Computed values

Within PET-MAD, harmonic (on a structure that the potential relaxed and DFT didn't), ThPt4Pb (F-43m) is found to have a minimum optical mode frequency at Γ from a machine-learning force field (MLFF, imaginary modes negative) of -39 1/cm, a highest Γ-point phonon frequency without LO-TO splitting (machine-learning potential) of 215 1/cm, a phonon ω_min over cell-doubling q (ML potential, < 0 if imaginary) of -39 1/cm, a frequency of the most unstable phonon mode with a machine-learned interatomic potential (negative, or 0 if all modes are stable) of -39 1/cm and a highest phonon frequency from a machine-learned interatomic potential of 215 1/cm.
Within PET-MAD, harmonic (on a structure that the potential relaxed and DFT didn't), NiAs-type TiAs is found to have a minimum optical mode frequency at Γ from a machine-learning force field (MLFF, imaginary modes negative) of 187 1/cm, a highest Γ-point phonon frequency without LO-TO splitting (machine-learning potential) of 266 1/cm, a phonon ω_min over cell-doubling q (ML potential, < 0 if imaginary) of 107 1/cm, a frequency of the most unstable phonon mode with a machine-learned interatomic potential (negative, or 0 if all modes are stable) of 0 1/cm, a highest phonon frequency from a machine-learned interatomic potential of 271 1/cm and an average phonon frequency from a machine-learning interatomic potential of 191 1/cm.
rhombohedral V₃Zr₄P₅O₂₈ (No. 148) was studied in a learned potential, harmonic, on a structure that the potential relaxed and DFT didn't, where its minimum optical mode frequency at Γ from a machine-learning force field (MLFF, imaginary modes negative) equals -29 1/cm, its highest Γ-point phonon frequency without LO-TO splitting (machine-learning potential) equals 1245 1/cm, its frequency of the most unstable phonon mode with a machine-learned interatomic potential (negative, or 0 if all modes are stable) equals -29 1/cm and its highest phonon frequency from a machine-learned interatomic potential equals 1245 1/cm.
MgZn2-type Tc₂Y (at: M) was studied in PET-OMAD, harmonic, on a structure that the potential relaxed and DFT didn't, where its minimum optical mode frequency at Γ from a machine-learning force field (MLFF, imaginary modes negative) equals 84 1/cm, its highest Γ-point phonon frequency without LO-TO splitting (machine-learning potential) equals 245 1/cm, its phonon ω_min over cell-doubling q (ML potential, < 0 if imaginary) equals 41 1/cm, its frequency of the most unstable phonon mode with a machine-learned interatomic potential (negative, or 0 if all modes are stable) equals 0 1/cm, its highest phonon frequency from a machine-learned interatomic potential equals 245 1/cm and its average phonon frequency from a machine-learning interatomic potential equals 153 1/cm.
orthorhombic FeSc₃C₄ (No. 71) was studied in a learned potential, harmonic, on a structure that the potential relaxed and DFT didn't, where its minimum optical mode frequency at Γ from a machine-learning force field (MLFF, imaginary modes negative) equals 224 1/cm, its highest Γ-point phonon frequency without LO-TO splitting (machine-learning potential) equals 1061 1/cm, its phonon ω_min over cell-doubling q (ML potential, < 0 if imaginary) equals 97 1/cm, its frequency of the most unstable phonon mode with a machine-learned interatomic potential (negative, or 0 if all modes are stable) equals 0 1/cm, its highest phonon frequency from a machine-learned interatomic potential equals 1061 1/cm and its average phonon frequency from a machine-learning interatomic potential equals 428 1/cm.
Within a learned potential, harmonic, on a structure that the potential relaxed and DFT didn't, cubic Ni₃Zr₃Sb₄ (No. 220) (element: Sb) is found to have a minimum optical mode frequency at Γ from a machine-learning force field (MLFF, imaginary modes negative) of 95 1/cm, a highest Γ-point phonon frequency without LO-TO splitting (machine-learning potential) of 287 1/cm, a phonon ω_min over cell-doubling q (ML potential, < 0 if imaginary) of 68 1/cm, a frequency of the most unstable phonon mode with a machine-learned interatomic potential (negative, or 0 if all modes are stable) of 0 1/cm, a highest phonon frequency from a machine-learned interatomic potential of 288 1/cm and an average phonon frequency from a machine-learning interatomic potential of 166 1/cm.
Within a learned potential, harmonic, on a structure that the potential relaxed and DFT didn't, orthorhombic PtCaGe (No. 62) (element: Ge) is found to have a minimum optical mode frequency at Γ from a machine-learning force field (MLFF, imaginary modes negative) of 61 1/cm, a highest Γ-point phonon frequency without LO-TO splitting (machine-learning potential) of 245 1/cm, a phonon ω_min over cell-doubling q (ML potential, < 0 if imaginary) of 43 1/cm, a frequency of the most unstable phonon mode with a machine-learned interatomic potential (negative, or 0 if all modes are stable) of 0 1/cm, a highest phonon frequency from a machine-learned interatomic potential of 249 1/cm and an average phonon frequency from a machine-learning interatomic potential of 148 1/cm.
Within a learned potential, harmonic, on a structure that the potential relaxed and DFT didn't, cubic Tl₄Pd₄Ca₃ (No. 217) is found to have a minimum optical mode frequency at Γ from a machine-learning force field (MLFF, imaginary modes negative) of 19 1/cm, a highest Γ-point phonon frequency without LO-TO splitting (machine-learning potential) of 237 1/cm, a phonon ω_min over cell-doubling q (ML potential, < 0 if imaginary) of -18 1/cm, a frequency of the most unstable phonon mode with a machine-learned interatomic potential (negative, or 0 if all modes are stable) of -18 1/cm and a highest phonon frequency from a machine-learned interatomic potential of 237 1/cm.
Within a learned potential, harmonic, on a structure that the potential relaxed and DFT didn't, monoclinic CuLa₂ (No. 12) is found to have a minimum optical mode frequency at Γ from a machine-learning force field (MLFF, imaginary modes negative) of 51 1/cm, a highest Γ-point phonon frequency without LO-TO splitting (machine-learning potential) of 179 1/cm, a phonon ω_min over cell-doubling q (ML potential, < 0 if imaginary) of 30 1/cm, a frequency of the most unstable phonon mode with a machine-learned interatomic potential (negative, or 0 if all modes are stable) of 0 1/cm, a highest phonon frequency from a machine-learned interatomic potential of 181 1/cm and an average phonon frequency from a machine-learning interatomic potential of 90 1/cm.
monoclinic RbSbCl₂F₂ (No. 15) was studied in a learned potential, harmonic, on a structure that the potential relaxed and DFT didn't, where its minimum optical mode frequency at Γ from a machine-learning force field (MLFF, imaginary modes negative) equals 35 1/cm, its highest Γ-point phonon frequency without LO-TO splitting (machine-learning potential) equals 569 1/cm, its phonon ω_min over cell-doubling q (ML potential, < 0 if imaginary) equals -12 1/cm, its frequency of the most unstable phonon mode with a machine-learned interatomic potential (negative, or 0 if all modes are stable) equals -12 1/cm and its highest phonon frequency from a machine-learned interatomic potential equals 580 1/cm.
Within PET-MAD, harmonic (on a structure that the potential relaxed and DFT didn't), NaPdTl2 (P4/mmm) is found to have a minimum optical mode frequency at Γ from a machine-learning force field (MLFF, imaginary modes negative) of 47 1/cm, a highest Γ-point phonon frequency without LO-TO splitting (machine-learning potential) of 142 1/cm, a phonon ω_min over cell-doubling q (ML potential, < 0 if imaginary) of 14 1/cm, a frequency of the most unstable phonon mode with a machine-learned interatomic potential (negative, or 0 if all modes are stable) of 0 1/cm, a highest phonon frequency from a machine-learned interatomic potential of 176 1/cm and an average phonon frequency from a machine-learning interatomic potential of 81 1/cm.
Within a learned potential, harmonic, on a structure that the potential relaxed and DFT didn't, tetragonal NaCs₂SbS₄ (No. 121) is found to have a minimum optical mode frequency at Γ from a machine-learning force field (MLFF, imaginary modes negative) of 42 1/cm, a highest Γ-point phonon frequency without LO-TO splitting (machine-learning potential) of 381 1/cm, a phonon ω_min over cell-doubling q (ML potential, < 0 if imaginary) of 9 1/cm, a frequency of the most unstable phonon mode with a machine-learned interatomic potential (negative, or 0 if all modes are stable) of 0 1/cm, a highest phonon frequency from a machine-learned interatomic potential of 398 1/cm and an average phonon frequency from a machine-learning interatomic potential of 159 1/cm.
cubic AgLiTe (No. 216) (element: Ag) was studied in PET-OMAD, harmonic (on a structure that the potential relaxed and DFT didn't), where its minimum optical mode frequency at Γ from a machine-learning force field (MLFF, imaginary modes negative) equals 102 1/cm, its highest Γ-point phonon frequency without LO-TO splitting (machine-learning potential) equals 229 1/cm, its phonon ω_min over cell-doubling q (ML potential, < 0 if imaginary) equals -14 1/cm, its frequency of the most unstable phonon mode with a machine-learned interatomic potential (negative, or 0 if all modes are stable) equals -14 1/cm and its highest phonon frequency from a machine-learned interatomic potential equals 272 1/cm.
Within a learned potential, harmonic, on a structure that the potential relaxed and DFT didn't, Pd6SiSb2 (P-62m) is found to have a minimum optical mode frequency at Γ from a machine-learning force field (MLFF, imaginary modes negative) of 82 1/cm, a highest Γ-point phonon frequency without LO-TO splitting (machine-learning potential) of 352 1/cm, a phonon ω_min over cell-doubling q (ML potential, < 0 if imaginary) of 44 1/cm, a frequency of the most unstable phonon mode with a machine-learned interatomic potential (negative, or 0 if all modes are stable) of 0 1/cm, a highest phonon frequency from a machine-learned interatomic potential of 406 1/cm and an average phonon frequency from a machine-learning interatomic potential of 149 1/cm.
Within a learned potential, harmonic, on a structure that the potential relaxed and DFT didn't, rhombohedral ZrVO₇P (No. 148) is found to have a minimum optical mode frequency at Γ from a machine-learning force field (MLFF, imaginary modes negative) of 1 1/cm, a highest Γ-point phonon frequency without LO-TO splitting (machine-learning potential) of 1237 1/cm and a highest phonon frequency from a machine-learned interatomic potential of 1237 1/cm.
Within PET-MAD, harmonic (on a structure that the potential relaxed and DFT didn't), tetragonal Sn₂Pt₂La (No. 129) (element: La) is found to have a minimum optical mode frequency at Γ from a machine-learning force field (MLFF, imaginary modes negative) of -47 1/cm, a highest Γ-point phonon frequency without LO-TO splitting (machine-learning potential) of 188 1/cm, a phonon ω_min over cell-doubling q (ML potential, < 0 if imaginary) of -48 1/cm, a frequency of the most unstable phonon mode with a machine-learned interatomic potential (negative, or 0 if all modes are stable) of -48 1/cm and a highest phonon frequency from a machine-learned interatomic potential of 194 1/cm.
Within a learned potential, harmonic, on a structure that the potential relaxed and DFT didn't, hexagonal GaIr₃NiY (No. 187) (element: Y) is found to have a minimum optical mode frequency at Γ from a machine-learning force field (MLFF, imaginary modes negative) of 44 1/cm, a highest Γ-point phonon frequency without LO-TO splitting (machine-learning potential) of 316 1/cm, a phonon ω_min over cell-doubling q (ML potential, < 0 if imaginary) of -40 1/cm, a frequency of the most unstable phonon mode with a machine-learned interatomic potential (negative, or 0 if all modes are stable) of -40 1/cm and a highest phonon frequency from a machine-learned interatomic potential of 332 1/cm.
tetragonal PdNa₂Cl₄ (No. 123) was studied in a learned potential, harmonic, on a structure that the potential relaxed and DFT didn't, where its minimum optical mode frequency at Γ from a machine-learning force field (MLFF, imaginary modes negative) equals -28 1/cm, its highest Γ-point phonon frequency without LO-TO splitting (machine-learning potential) equals 357 1/cm, its phonon ω_min over cell-doubling q (ML potential, < 0 if imaginary) equals -55 1/cm, its frequency of the most unstable phonon mode with a machine-learned interatomic potential (negative, or 0 if all modes are stable) equals -55 1/cm and its highest phonon frequency from a machine-learned interatomic potential equals 373 1/cm.
hexagonal CdCsP (No. 194) was studied in a learned potential, harmonic, on a structure that the potential relaxed and DFT didn't, where its minimum optical mode frequency at Γ from a machine-learning force field (MLFF, imaginary modes negative) equals 46 1/cm, its highest Γ-point phonon frequency without LO-TO splitting (machine-learning potential) equals 281 1/cm, its phonon ω_min over cell-doubling q (ML potential, < 0 if imaginary) equals 26 1/cm, its frequency of the most unstable phonon mode with a machine-learned interatomic potential (negative, or 0 if all modes are stable) equals 0 1/cm, its highest phonon frequency from a machine-learned interatomic potential equals 328 1/cm and its average phonon frequency from a machine-learning interatomic potential equals 126 1/cm.
Cs3Li2AuI6 (Cmc21) was studied in a learned potential, harmonic, on a structure that the potential relaxed and DFT didn't, where its minimum optical mode frequency at Γ from a machine-learning force field (MLFF, imaginary modes negative) equals 18 1/cm, its highest Γ-point phonon frequency without LO-TO splitting (machine-learning potential) equals 359 1/cm, its phonon ω_min over cell-doubling q (ML potential, < 0 if imaginary) equals 14 1/cm, its frequency of the most unstable phonon mode with a machine-learned interatomic potential (negative, or 0 if all modes are stable) equals 0 1/cm, its highest phonon frequency from a machine-learned interatomic potential equals 362 1/cm and its average phonon frequency from a machine-learning interatomic potential equals 98 1/cm.
Within PET-MAD, harmonic (on a structure that the potential relaxed and DFT didn't), hexagonal Au₆La₂Si₃ (No. 189) (element: La) is found to have a minimum optical mode frequency at Γ from a machine-learning force field (MLFF, imaginary modes negative) of 51 1/cm, a highest Γ-point phonon frequency without LO-TO splitting (machine-learning potential) of 317 1/cm, a phonon ω_min over cell-doubling q (ML potential, < 0 if imaginary) of 32 1/cm, a frequency of the most unstable phonon mode with a machine-learned interatomic potential (negative, or 0 if all modes are stable) of 0 1/cm, a highest phonon frequency from a machine-learned interatomic potential of 342 1/cm and an average phonon frequency from a machine-learning interatomic potential of 135 1/cm.
hexagonal OsZrP (No. 189) was studied in a learned potential, harmonic, on a structure that the potential relaxed and DFT didn't, where its minimum optical mode frequency at Γ from a machine-learning force field (MLFF, imaginary modes negative) equals 37 1/cm, its highest Γ-point phonon frequency without LO-TO splitting (machine-learning potential) equals 379 1/cm, its phonon ω_min over cell-doubling q (ML potential, < 0 if imaginary) equals -13 1/cm, its frequency of the most unstable phonon mode with a machine-learned interatomic potential (negative, or 0 if all modes are stable) equals -15 1/cm and its highest phonon frequency from a machine-learned interatomic potential equals 392 1/cm.
Within a learned potential, harmonic, on a structure that the potential relaxed and DFT didn't, orthorhombic LaCaCsTe₃ (No. 63) (element: Cs) is found to have a minimum optical mode frequency at Γ from a machine-learning force field (MLFF, imaginary modes negative) of 23 1/cm, a highest Γ-point phonon frequency without LO-TO splitting (machine-learning potential) of 246 1/cm, a phonon ω_min over cell-doubling q (ML potential, < 0 if imaginary) of 13 1/cm, a frequency of the most unstable phonon mode with a machine-learned interatomic potential (negative, or 0 if all modes are stable) of 0 1/cm, a highest phonon frequency from a machine-learned interatomic potential of 248 1/cm and an average phonon frequency from a machine-learning interatomic potential of 97 1/cm.
Within PET-MAD, harmonic (on a structure that the potential relaxed and DFT didn't), tetragonal ZrBeTe (No. 139) is found to have a minimum optical mode frequency at Γ from a machine-learning force field (MLFF, imaginary modes negative) of 53 1/cm, a highest Γ-point phonon frequency without LO-TO splitting (machine-learning potential) of 444 1/cm, a phonon ω_min over cell-doubling q (ML potential, < 0 if imaginary) of -172 1/cm, a frequency of the most unstable phonon mode with a machine-learned interatomic potential (negative, or 0 if all modes are stable) of -172 1/cm and a highest phonon frequency from a machine-learned interatomic potential of 446 1/cm.